Simulation summary

* orthorhombic lanthanum yttriate: PET-OMat-S (machine-learned potential) volume per atom 15.5 Å³ per atom